DFT results

compound; symmetry; system; lab value; method; remark; formation energy [eV/atom]
MoWNi4Si6; Pm; -; -; LAK; doubtful: it includes the strain energy of another functional's geometry; -0.28
Hf₆P₃S₅Se; #8; -; -; r2SCAN+D3(BJ); -; -1.66
SZn₂Zr₄; #12; -; -; PET-OMat-S (machine-learned potential); -; -0.62
trilead tetraoxide (Pb₃O₄); #135; -; formation enthalpy -734.7 kJ/mol (tetragonal, 298 K); GGA-PBEsol; -; -1.08
H₄PdRb₂; #136; -; -; BLYP; -; -0.43
Ge₃NbSiTi; #5; -; -; r²SCAN; -; -0.39
Chevrel-phase Mo₆S₈Sr; -; -; -; mBEEF; doubtful: it includes the strain energy of another functional's geometry; -0.94
AgZn2AlS4; I-42m; -; -; HSE; -; -0.91
Zr2TiTe6; C2/m; sheet, 1 layer; -; PET-MAD-S 1.6 (machine-learned potential); doubtful: it includes the strain energy of another functional's geometry; -0.96
Fe₂Hf₃Se₄Ti₃Zr₆; #157; -; -; mBEEF; doubtful: it includes the strain energy of another functional's geometry; -0.59
F₆Pb₂Sr; #71; -; -; r2SCAN+rVV10+SOC; -; -3.06
Pd₂Se₂Y₇; #44; -; -; r²SCAN; -; -1.09